With rev-vdW-DF2, we obtain for two adjacent substitutional O atoms on Se sites within the same Se layer of suspended single-layer 2H-MoSe2 (remark: not checked against measurements) a binding energy (positive if they attract) (between neutral defects) of -0.06 eV. Calculations on Ti_Mo with an adjacent Te vacancy in freestanding single-layer 2H-MoTe2 with HSE (remark: not checked against measurements) yield a binding energy (positive if they attract) (between neutral defects) of 0.54 eV.